DFT results

According to DFT (r2SCAN), Ba2AuGa3 [Fmmm, No. 69] has a 4p orbital population per Ga atom (occupied states) of 2.6 and a gallium 4p band centre (filled states only, Fermi level at zero) of -2.10 eV. According to r2SCAN+rVV10, AgInHfTe3 [Cmcm] has a 4d orbital population per Ag atom (occupied states) of 9.8, a centre of gravity of the occupied Ag 4d states with respect to the top of the valence band of -5.07 eV, a 5s orbital population per In atom (occupied states) of 1.9, a centre of gravity of the occupied In 5s states with respect to the top of the valence band of -3.96 eV, a 5p orbital population per In atom (occupied states) of 1.2 and a 5d orbital population per Hf atom (occupied states) of 2.8. According to DFT (r2SCAN), CaBi2PdO6 [R3, No. 146] has a 6s orbital population per Bi atom (occupied states) of 1.8, a centre of gravity of the occupied Bi 6s states with respect to the top of the valence band of -8.92 eV, a 6p orbital population per Bi atom (occupied states) of 1.4, a centre of gravity of the occupied Bi 6p states with respect to the top of the valence band of -3.70 eV, a 4d orbital population per Pd atom (occupied states) of 7.8 and a centre of gravity of the occupied Pd 4d states with respect to the top of the valence band of -4.01 eV. According to r2SCAN+U+rVV10, Cu4Ge3SiO12 [Pmm2, No. 25] has a 3p orbital population per Si atom (occupied states) of 0.9, a centre of gravity of the occupied Si 3p states with respect to the top of the valence band of -5.19 eV, a 2p orbital population per O atom (occupied states) of 5.1 and a centre of gravity of the occupied O 2p states with respect to the top of the valence band of -3.35 eV.